| compound | space group | theory | result |
|---|---|---|---|
| VTi3Si2Ge2 | Pmmm, #47 | GGA-PBEsol | formation energy -0.5 eV per atom |
| Ge8SSe3Te4 | R-3m, #166 | GGA-PBEsol | shear modulus (Hill average) 41.44 GPa; Young's modulus (Hill average) 101.2 GPa; elastic constant C11 114.2 GPa; elastic constant C12 28.02 GPa; elastic constant C13 42.27 GPa; elastic constant C33 91.87 GPa |
| ZrHf3CN3 | Amm2, #38 | PET-OMAD-S (machine-learned potential) | volume 12 Å³ per atom |
| In2Ga2AsSb3 | Pm, #6 | GGA-PBEsol | shear modulus (Hill average) 24.51 GPa; Young's modulus (Hill average) 63.03 GPa; Poisson's ratio (Hill average) 0.286; Vickers hardness (empirical estimate) 3.701 GPa; longitudinal speed of sound in a polycrystal 3.811 km/s; transverse speed of sound in a polycrystal 2.087 km/s |